{"compound": "ruthenium cobalt lead oxide RuCoPbO6", "space_group": "P312, No. 149", "system": "P = 8 GPa", "method": "PBEsol+DMFT", "long-time d-shell moment in the paramagnet (maximum over sites) [Bohr magnetons]": 2.292, "largest instantaneous d-shell magnetic moment [Bohr magnetons]": 2.628}
{"compound": "Sr2ScPO6", "space_group": "I4/mmm, No. 139", "system": "constrained to the Sr2ScSbO6 lattice", "method": "HISS+SOC", "calculated min. direct gap [eV]": 5.695}
{"compound": "yttrium hafnium nitride Y3HfN4", "space_group": "Cmmm, No. 65", "method": "r2SCAN", "ΔHf [eV per atom]": -1.98}
{"compound": "Rb2NaInI4", "space_group": "P2/m", "method": "r2SCAN+D3(BJ)-ATM", "remark": "doubtful: it includes the strain energy of another functional's geometry", "ΔHf [eV per atom]": -1.52}